crystal & system & theory & remark & isotropic ¹⁴N hfcc [MHz] & axial part b of the ¹⁴N hyperfine interaction (A∥ = a$_{iso}$ + 2b) [MHz] & ¹⁴N NQCC [MHz] & Voronoi spin population of the atom [electrons] \\
\hline
beta-Si$_{3}$N$_{4}$ & oxygen-phosphorus pair (ON–PSi), charge +1, spin 1/2, on the N site with 3 Si at a mean 1.73 Å, about Cs symmetry, nucleus: N with 1 P at 1.65 Å and 2 Si at 1.78 Å, 1.65 Å from the atom with the most spin & DD-PBE0 on HSE06 geometries & this charge is never the stable one & 7.50 & 7.78 & -2.37 & 0.132 \\